First-principles data

Calculations on Sr4CaAl9 (space group R-3m, no. 166) with r²SCAN yield a theoretical band gap of 0.00 eV.
With HSE, we obtain for Rb2Se3 (space group Cmc2_1, no. 36) a theoretical band gap of 1.57 eV.
With r²SCAN, we obtain for Hf7TiO16 (space group P-1) a theoretical band gap of 3.30 eV.
With r²SCAN, we obtain for Cu8GeS6 (space group Pmn21) a theoretical band gap of 0.99 eV.
Calculations on La3RhSe2 (space group C2/m, no. 12) with r²SCAN yield a theoretical band gap of 0.00 eV.
With r²SCAN, we obtain for YScSe3 (space group Cmcm, no. 63) a theoretical band gap of 0.50 eV.
With r2SCAN0, we obtain for Sr2Ge3O8 (space group P2_1/c, no. 14) a theoretical band gap of 6.11 eV.
Calculations on Sr3CoIrO6 (space group R-3c) with HSE yield a theoretical band gap of 1.70 eV.